First-principles data

At the LC-ωPBE-D3(BJ)/SMD//B3LYP-D4 level, the reaction of F⁻ with the Si(SiH3)3–Br cluster model of halogen-etched Si that breaks the Si–Br bond in water (2 additional explicit water molecules, 1 M etchant, associative mechanism) (remark: this method missed its lab check; no saddle was found, so a constrained structure stands in for it) shows a relative free energy of TS2 at 25 °C (Si-Br cleavage, separated reactants taken as zero) of -37.0 kJ mol⁻¹.
At the ωB97M-V/SMD//B3LYP-D4 level, HF-induced splitting of SiF3-N(CH3)SiH3 (SiCN model cluster) at its Si–N bond under aqueous conditions (3 additional explicit water molecules, 1 M etchant, associative mechanism) (remark: this method missed its lab check; in ωB97M-V/SMD it lies below a neighboring minimum, so is no barrier from that side) shows a relative free energy of the second transition structure (H transfer) at 25 °C, with the sum of the isolated reactants set to zero of 8.5 kJ mol⁻¹.
According to PBE0-D3(BJ)/SMD//B3LYP-D4, aqueous-phase Si–Si bond scission by water (aided by H3PO4) in the SiH2F-SiH3 cluster model of Si (3 additional explicit water molecules, 1 M etchant, associative mechanism) (remark: this method missed its lab check; the vibrations don't confirm a saddle) has a ΔG‡ of TS2 (Si–Si scission, 25 °C) measured from the separated reactants of 101.7 kJ mol⁻¹.
At the ωB97M-V/SMD//B3LYP-D4 level, Si–Si bond scission in Si(SiH3)2F-SiH3 (Si cluster model) by aqueous F⁻ in the presence of NH4⁺ (associative mechanism, 3 additional explicit waters, preformed etchant complex at 1 mol/L) (remark: this method missed its lab check; no saddle was found, so a constrained structure stands in for it) shows a ΔG‡ of TS2 (Si–Si scission, 25 °C) measured from the separated reactants of 71.4 kJ mol⁻¹.
At the r²SCAN-D4/SMD//B3LYP-D4 level, aqueous-phase rupture of the Sn–O linkage by H3PO4 in a tin-oxo photoresist modeled as the cluster Sn(CH3)2(OH)-OSn(OH)2CH3 (extra explicit waters: 3, etchant: 1 M, path: new group binds to the metal first) (remark: this method missed its lab check; no saddle was found, so a constrained structure stands in for it; includes the metal's uptake of water; the metal may hold too few waters; forms with a further bridge, which can be much lower, were left out) shows a relative free energy of TS2 at 25 °C (Sn-O cleavage, separated reactants taken as zero) of -24.8 kJ mol⁻¹.
According to ωB97M-V/C-PCM//B3LYP-D4, the aqueous-phase reaction in which peroxyacetic acid oxidizes the Ge-Ge bond of the germanium model cluster Ge(GeH3)(OH)F-GeH3 (3 more waters included explicitly, 1 mol dm⁻³ etchant, oxidation proceeds stepwise) (remark: this method missed its lab check; probably too high, as this functional overestimates saddles with a long O-O bond) has a ΔG‡ of TS2 for Ge–O formation with Ge–Ge cleavage, O–O cleavage and H transfer at 25 °C, measured from the separated reactants of 107.9 kJ mol⁻¹.
According to PBE0-D3(BJ)/SMD//B3LYP-D4, cleavage of Hf–O in Hf(OH)3–OY(OH)2(H2O) by HF and H3O⁺ (aq.), doped or mixed HfO2 cluster model (microsolvated by 3 additional H2O, c(preassociated etchant) = 1 mol/L, entering ligand first adds to the metal center) (remark: this method missed its lab check; in ωB97M-V/SMD it lies below a neighboring minimum, so is no barrier from that side; includes the metal's uptake of water; the metal may hold too few waters; forms with a further bridge, which can be much lower, were left out) has a relative free energy of the second transition structure (H transfer) at 25 °C, with the sum of the isolated reactants set to zero of -163.8 kJ mol⁻¹ and a relative Gibbs energy of TS3 (Hf-O scission, 25 °C, separated reactants = 0) of -166.2 kJ mol⁻¹.
According to r²SCAN-D4/SMD//B3LYP-D4, the aqueous cleavage of the Si-O bond of Si(OSiH3)(CH3)2-OSiH3 (a cluster model of a low-k organosilicate) by HF with HCl (3 further explicit waters, etchant at 1 mol/L, its parts already together, associative path) (remark: this method missed its lab check; in ωB97M-V/SMD it lies below a neighboring minimum, so is no barrier from that side) has a relative free energy of TS2 at 25 °C (Si-O cleavage, separated reactants taken as zero) of 75.5 kJ mol⁻¹.
At the ωB97M-V/SMD//B3LYP-D4 level, aqueous Si-O bond cleavage of SiF3-OAl(OH)3⁻ (Al silicate cluster model) by H3PO4 (3 additional explicit water molecules, 1 M etchant, associative mechanism) (remark: this method missed its lab check; in ωB97M-V/SMD it lies below a neighboring minimum, so is no barrier from that side; includes the metal's uptake of water; the metal may hold too few waters; forms with a further bridge, which can be much lower, were left out) shows a relative free energy of the second transition structure (H transfer) at 25 °C, with the sum of the isolated reactants set to zero of 10.4 kJ mol⁻¹.
At the LC-ωPBE-D3(BJ)/SMD//B3LYP-D4 level, the aqueous cleavage of the Si-Si bond of Si(SiH3)(OH)2-SiH3 (a cluster model of silicon) by OH⁻ (4 further explicit waters, etchant at 1 mol/L, associative path) (remark: this method missed its lab check; in ωB97M-V/SMD it lies below a neighboring minimum, so is no barrier from that side) shows a ΔG‡ of TS2 (Si–Si scission, 25 °C) measured from the separated reactants of 26.6 kJ mol⁻¹.
At the LC-ωPBE-D3(BJ)/SMD//B3LYP-D4 level, Si-H cleavage by OH⁻(aq) in SiH(SiH3)2-H (cluster model for Si) (2 additional explicit water molecules, 1 M etchant, associative mechanism) (remark: this method missed its lab check; no saddle was found, so a constrained structure stands in for it) shows a relative free energy of TS2 at 25 °C (Si-H cleavage, separated reactants taken as zero) of 58.3 kJ mol⁻¹.
According to ωB97M-V/SMD//B3LYP-D4, the aqueous-phase oxidation of In(OH)2(H2O)-AsH2 (a model cluster for InAs) with Cl2 at the In-As bond (3 more waters included explicitly, 1 mol dm⁻³ etchant, oxidation proceeds stepwise) (remark: this method missed its lab check; no saddle was found, so a constrained structure stands in for it; includes the metal's uptake of water; the metal may hold too few waters) has a Gibbs free energy of TS2 (As–O bond formation) relative to the separated reactants at 25 °C of -253.0 kJ mol⁻¹ and a relative Gibbs energy of TS3 (In-As scission, 25 °C, separated reactants = 0) of -252.2 kJ mol⁻¹.